Calculated properties

According to WC, cubic intermetallic TaZn$_{2}$ (Fd$\bar{3}$m) (remark: doubtful: it includes the strain energy of another functional's geometry) has a heat of formation of -0.12 eV/atom.
According to r²SCAN, trigonal Rb$_{2}$Ge$_{2}$PAs (P3m1) has a heat of formation of -0.35 eV/atom.
According to r²SCAN, hexagonal intermetallic CaGaPb (P6$_{3}$/mmc) has a heat of formation of -0.52 eV/atom.
At the GGA-PBEsol level, In7PN4Sb2 (R3m) shows a heat of formation of 0.14 eV/atom.
According to RPA@r2SCAN, rhombohedral tantalum tungsten nitride TaW$_{2}$N$_{3}$ (R32) has a heat of formation of -0.47 eV/atom.
At the r2SCAN+D3(BJ) level, trigonal W$_{3}$VS$_{7}$Te (P3m1) (spin-polarized, FM) (remark: doubtful: it includes the strain energy of another functional's geometry) shows a heat of formation of -0.89 eV/atom.
At the GGA-PBEsol level, cubic intermetallic CdScRhPt (F$\bar{4}$3m) shows a heat of formation of -0.74 eV/atom.
According to GGA-PBEsol, Ga2Al4Sb3As3 (P3m1) has a heat of formation of -0.23 eV/atom.
According to HSE, rhombohedral lead cadmium tin sulfide Pb$_{2}$CdSn$_{2}$S$_{5}$ (R$\bar{3}$m) has a heat of formation of -0.46 eV/atom.
At the r2SCAN+rVV10 level, α-Bi2SeO5 (Aem2) shows a heat of formation of -1.26 eV/atom. Measurements on it find a formation enthalpy of -902.5 kJ/mol (298.15 K, determinations scatter widely, none recommended, solution calorimetry).
At the SevenNet-l3i5 (machine-learned potential) level, monoclinic intermetallic IrCo$_{4}$Ni$_{3}$ (C2/m) shows a heat of formation of 0.02 eV/atom.
At the HSE level, tetragonal silver aluminum indium selenide AgAl$_{3}$In$_{2}$Se$_{8}$ (P$\bar{4}$) shows a heat of formation of -0.81 eV/atom.